TiO2(001) (anatase, hydroxylated, terminal OH at 4.7 nm⁻²), S atom (bonded to H and C, and to Ti of the surface) of intact adsorbed MeSH, coverage 0.78 per nm²
functional: r2SCAN ΔSCF on r2SCAN+rVV10 geometries
remark: its lab check passed, but had no case like this; the real surface's full reconstruction is left out
S 2p3/2 core-level binding energy (CLBE, from the surface's pre-adsorption vacuum level, aligned to one measured peak): 169.23 eV

amorphous In-Ga-Zn oxide (In:Ga:Zn = 1:2:1), Zn atom (bonded to 5 O; to 6 O without the defect; 2.65 Å from the defect) at an O vacancy (charge 0; the missing O was bonded to 2 Ga and 1 Zn; nearest metals Ga at 1.6 Å, Ga at 1.9 Å, Zn at 2.6 Å, Ga at 3.0 Å and Ga at 3.1 Å)
functional: HSE06 on r2SCAN geometries
remark: such values missed their lab check; a learned potential made the glass
C_Q(⁶⁷Zn): -16.7 MHz